compound, space group, theory, mean spins with what they induce (Mn) [μB]
LaMnO3 (lanthanum manganite), "R-3c, No. 167", DFT-r2SCAN, 3.98